According to r²SCAN, the (110) surface of Zr6Co7Al16 (Fm-3m) (ending in 2 Al over 2 Zr) has a vacuum work function of 4.10 eV. According to r²SCAN, a (100)-oriented surface of La2RhAu (Amm2) (LaRh termination above LaAu) has a vacuum work function of 2.71 eV. According to r²SCAN, a (111)-oriented surface of Ru2MnGe (Fm-3m) (Ru termination above Mn) has a vacuum work function of 4.52 eV. At the r²SCAN level, a (11-21)-oriented surface of GdNiZn (P-62m) (NiZn termination above Gd) shows a vacuum work function of 3.67 eV. At the r²SCAN level, a (010)-oriented surface of Zr2Al3 (Fdd2) (Zr termination above Al) shows a vacuum work function of 3.12 eV. According to r²SCAN, a (10-10)-oriented surface of Zr6SnBi2 (P-62m) (Zr termination above Bi) has a vacuum work function of 3.64 eV. According to r²SCAN, a (100)-oriented surface of YSc4Zn5 (P4/mmm) (YSc4 termination above 5 Zn) has a vacuum work function of 3.21 eV. According to r²SCAN, a (100)-oriented surface of Fe8Pt (I4/mmm) (3 Fe termination above Fe2Pt) has a vacuum work function of 3.79 eV. According to r²SCAN, a (01-12)-oriented surface of ZrTi3Sb4 (R3) (a half layer of Sb termination above Sb and TiSb) has a vacuum work function of 4.54 eV. Experimentally, Co (fcc, Fm-3m) has a work function of 5 eV. At the r²SCAN level, a (100)-oriented surface of Co (Fm-3m) (Co termination above Co) shows a vacuum work function of 4.37 eV. At the r²SCAN level, the (110) surface of YNiB4 (I4/mmm) (ending in B over B and Y) shows a vacuum work function of 3.93 eV. At the r²SCAN level, a (010)-oriented surface of CoPd2Te2 (Ibam) (Te termination above Pd) shows a vacuum work function of 4.62 eV.